LaPt3 (Pm-3m), (111) surface
functional: r²SCAN+rVV10
surface formation energy: 1.61 J/m^2

rhombohedral Ca2 Ge1 Pd3(10-11) surface (R-3m)
functional: r²SCAN+rVV10
surface formation energy: 1.29 J/m^2

Ta3Ru2CuSn3 (Cc), (010) surface
functional: r²SCAN
surface formation energy: 2.03 J/m^2

Pd6P (I4/mmm), (100) surface
functional: r²SCAN
surface formation energy: 1.55 J/m^2